Computed values

Na2ZnSnCl6 [R3] | PET-OMat-S (machine-learned potential) | volume: 26.0 Å³/atom
Cs3Cu2Cl3IBr [No. 119] | hybrid DFT (HSE06) | volume: 35.5 Å³/atom
Ba2SrRuO6 [No. 87] | DFT (r2SCAN) | density of states within about 0.2 eV of the Fermi level: 0.473 states/eV per atom | spin polarisation near the Fermi level: 100 % | largest spin moment on one atom: 1.405 μB
MoCo4Al5 [No. 123], +1.2% (001) biaxial strain | hybrid DFT (HSE06) | density of states within about 0.2 eV of the Fermi level: 0.291 states/eV per atom | energy relative to the unstrained cell: 4.312 meV/atom | mean in-plane stress, positive in tension: 4.706 GPa
PS3F [Pc], +3.6% biaxial strain in the (100) plane | r2SCAN+D3(BJ) | hole mass (harmonic mean over directions): 1.272 m_e | energy relative to the unstrained cell: 3.212 meV/atom | mean in-plane stress, positive in tension: 0.688 GPa
Nb5AlC2 [No. 187] | PET-OMat-S (machine-learned potential) | volume: 15.2 Å³/atom
ZrPd3Ge2Si2 [No. 6] | DFT-PBEsol | density: 8.050 g/cm³ | mean distance to the nearest neighbour: 2.518 Å | lattice constant a: 4.952 Å | lattice constant b: 4.025 Å | lattice constant c: 6.388 Å | β of the conventional cell: 97.54 °
HfNi4S4 [No. 121] | DFT-PBEsol | volume: 16.0 Å³/atom